According to derived from harmonic phonons (r2SCAN+U, with PBEsol+U's Born charges), the magnesium manganese oxide MgMnO2 [R-3m] has a r2SCAN+U lattice heat capacity per unit volume at 298 K in the harmonic approximation of 3.27 MJ/(m³·K). According to derived from harmonic phonons (r2SCAN+U, with PBEsol+U's Born charges), the lithium uranium fluoride Li3UF6 [Cmcm] has a r2SCAN+U lattice heat capacity per unit volume at 298 K in the harmonic approximation of 3.28 MJ/(m³·K). At the derived from harmonic phonons (r2SCAN+U, with PBEsol+U's Born charges) level, Li3CrF6 [R3] shows a r2SCAN+U lattice heat capacity per unit volume at 298 K in the harmonic approximation of 3.43 MJ/(m³·K). At the derived from harmonic phonons (r2SCAN+U, with PBEsol+U's Born charges) level, lithium nickel phosphate [Imma] shows a r2SCAN+U lattice heat capacity per unit volume at 298 K in the harmonic approximation of 3.10 MJ/(m³·K). At the derived from harmonic phonons (r2SCAN+U, with PBEsol+U's Born charges) level, the lithium chromium oxide Li2CrO3 [C2/c] shows a r2SCAN+U lattice heat capacity per unit volume at 298 K in the harmonic approximation of 2.99 MJ/(m³·K). According to derived from harmonic phonons (r2SCAN+U, with PBEsol+U's Born charges), MgMn2O4 [Pbcm] has a r2SCAN+U lattice heat capacity per unit volume at 298 K in the harmonic approximation of 3.22 MJ/(m³·K).